DFT results

## gaseous RhCp(C2Me2)(CO), name: (2-butyne)(carbonyl)(cyclopentadienyl)rhodium
ωB97M-V//ωB97X-D3(BJ) results
C 2p share of the extra electron's orbital in the rearranged anion: 67 %
Rh 4d share of the extra electron's orbital in the rearranged anion: 28 %
root-mean-square radius of the extra electron's orbital in the rearranged anion: 2.2 Å